Simulation summary

DFT (r2SCAN) gives Fe7Ni3 (C2/m) (-1% uniaxial strain along [001]) a net spin moment of 2.10 μB per atom. Measurements on unstrained Fe0.7Ni0.3 (alloy) find a saturation moment per atom of 2.272 μB (2 K, mean moment, mainly bcc with minor fcc before annealing).